First-principles data

compound	space group	system	functional	remark	(V_alloy − V_host) per C atom [Å^3]
Ge	Fd-3m	ordered alloy with C on 1 of 16 Ge sites, neutral Ge15C cell of symmetry F-43m	r2SCAN meta-GGA	good to about 1 Å³	-23.8